CaLaO(O2)F (Cm) by DFT-HSE06 => Raman scattering efficiency of the strongest peak above 50 cm⁻¹ (HSE06) 62.3 10⁻⁹ per cm and steradian, total Raman dS/dΩ (HSE06, non-LO modes with ω > 50 cm⁻¹) 222.8 10⁻⁹ per cm and steradian, area of the dominant Raman line normalised to that of the whole spectrum, from the HSE06 hybrid functional 28 %, highest Γ-point phonon frequency without LO–TO splitting (HSE06) 952 cm⁻¹
Mo$_3$N$_2$Nb (P4mm, No. 99) by DFT-PBEsol => bulk modulus K 319 GPa
B1 scandium monosulfide, spin-orbit: if heavy by DFT-r2SCAN => r2SCAN logarithmically averaged phonon energy ħω_log, with the spin-orbit coupling correction if any 16.0 meV, r2SCAN London penetration depth λ$_L$ in the clean limit, including any SOC correction 40 nm, clean-limit coherence length (r2SCAN, with any SOC correction) 62 nm, r2SCAN Fermi-surface spread of the superconducting gap Δ$_k$, including any spin-orbit correction 54 %, λ⟨ω²⟩ (r2SCAN, with any SOC correction) 327 meV², depairing critical current density in the clean limit 99 MA/cm²
Al$_3$HO$_6$Pt$_2$ (P-3m1, No. 164) by r2SCAN+D4 => bulk modulus K 232 GPa
LaO$_6$TaTi (P312, No. 149) by r2SCANh => heat of formation -3.49 eV atom⁻¹
BaW6Br3Cl11 (P31c) by DFT-r2SCAN => net magnetic moment μ 0.00 μB/atom
Nb$_2$Se$_4$Sr (Pbcm, No. 57), temperature: 300 by Boltzmann equation in r2SCAN => average lattice thermal conductivity at 300 K from the Boltzmann transport equation with r2SCAN 4.77 W m-1 K-1, lowest directional κ$_L$ at 300 K (r2SCAN, phonon BTE) 2.27 W m-1 K-1, κ$_{ph}$ anisotropy ratio (max/min, 300 K, r2SCAN-BTE) 2.76, mean relative phonon linewidth at 300 K (BTE, r2SCAN) 0.80 %, ratio of coherence conductivity κ$_c$ to total lattice thermal conductivity κ$_L$ at 300 K (BTE with the r2SCAN functional) 3.00 %
Ag$_2$LiS$_3$SbSe (P1, No. 1) by DFT-r2SCAN => net magnetic moment μ 0.00 μB/atom
GaNb$_2$Ta (P4$_2$/mmc, No. 131) by DFT-PBEsol => density 10.77 g/cm³, ΔE vs. competing phases 75 meV/atom, DOS(E$_F$) 1.43 per eV per atom
Ba$_4$PdSb$_2$ (I-42d, No. 122) by DFT-r2SCAN => shear modulus G 15 GPa, E 37 GPa
Au$_8$Hg$_3$O$_{16}$Zn (C2, No. 5) by r2SCAN+rVV10 => heat of formation -0.40 eV atom⁻¹
Ba$_2$Cu$_3$O$_5$ (Cmmm, No. 65) by r2SCAN+U => maximum atomic magnetic moment μ$_{max}$ 0.57 Bohr magnetons, μ_0M_s 0.00 T, lowest energy among non-FM spin configurations, referenced to FM -162 meV per magnetic atom
Ca2Y4Zn3 (I4/mmm) by DFT-r2SCAN => maximum atomic magnetic moment μ$_{max}$ 0.17 Bohr magnetons, μ_0M_s 0.00 T, magnitude of the spin polarisation of the Fermi-level density of states 0.00 %, lowest energy among non-FM spin configurations, referenced to FM -24 meV per magnetic atom
CrZrV2O6 (R3) by DFT-r2SCAN => shear modulus G 89 GPa, E 233 GPa
Se$_2$TeZn$_3$ (Imm2, No. 44) by DFT-r2SCAN => heat of formation -0.74 eV atom⁻¹
BCCuF$_4$O$_2$(100) surface (C2, No. 5) by r2SCAN+U+rVV10 => surface energy γ 0.10 J m⁻²
BaCa$_2$Te$_3$ (P-3m1, No. 164) by Meep, on r2SCAN with the gap of HSE06 => efficiency η of a metalens zone (λ = 532 nm) 68 %
Cu2Ta3NbO11 (Cc) by r2SCAN+U => calculated band gap 1.84 eV
Zn$_3$As$_2$ (zinc arsenide) (Cmcm, No. 63) by r2SCANh => heat of formation -0.20 eV atom⁻¹ [measured: Zn3As2 (phase not stated): formation enthalpy = -133.89 kJ/mol (single crystal, 298.15 K)]
Lu$_2$W$_3$O$_{12}$ (lutetium tungstate) (Pm, No. 6) by DFT-r2SCAN => net magnetic moment μ 0.00 μB/atom
Ga$_2$GeN$_4$Zn (Pmn2$_1$, No. 31), temperature: 300 by Boltzmann equation in PET-MAD, on a structure that the potential relaxed and DFT didn't => average lattice thermal conductivity at 300 K from the Boltzmann transport equation with a machine-learned potential 92.25 W m-1 K-1, largest eigenvalue of the κ$_l$ tensor at 300 K (MLIP + BTE) 95.58 W m-1 K-1, Boltzmann-transport lattice thermal conductivity κ$_l$ along the poorest-conducting direction at 300 K from a machine-learned force field 89.96 W m-1 K-1, max-to-min anisotropy ratio of the phonon thermal conductivity at 300 K from BTE calculations with a machine-learned force field 1.06, MLIP-BTE average κ$_{lat}$ at 300 K with no isotope scattering 101.08 W m-1 K-1, MLIP-predicted mean relative line width of the phonon modes at 300 K from the Peierls-Boltzmann equation 0.45 %
BiSeBr (bismuth selenobromide) (Pnma, No. 62) by r2SCAN+D4, an upper bound => polar well depth 0.0 meV/atom, polarization switching barrier 0.0 meV/atom
HgBe3I4Br4 (Cc) by DFT-r2SCAN => bulk modulus K 1 GPa
CuLi$_2$Se$_4$V (P-42m, No. 111) by DFT-HSE06 => calculated direct gap E$_g$^dir 2.28 eV